CsN3 (space group R-3m) by PET-MAD-S 1.6 (machine-learned potential) (remark: without LO-TO splitting) → highest zone-center phonon 2164 cm⁻¹; vs measured: CsN3 (I4/mcm): highest zone-centre phonon 2022 cm⁻¹ (azide antisymmetric stretch (nu3), infrared active)